crystal & system & theory & remark & mean Bader charge before the modification (surface C bonded to 1 I of the added atoms) [e] & mean Bader charge after the modification (surface C bonded to 1 I of the added atoms) [e] & mean length of the intact back bonds to Si before the modification (surface C bonded to 1 I of the added atoms) [Å] & mean length of the intact back bonds to Si after the modification (surface C bonded to 1 I of the added atoms) [Å] \\
\hline
4H-SiC(000-1) with a full H monolayer on the surface C atoms, after 3.1 nm⁻² of the H have been replaced by I & 0.98 nm^2 surface supercell & r2SCAN+rVV10 & on the hexagonally stacked one of this polytype's two terraces & -2.19 & -2.22 & 1.873 & 1.884 \\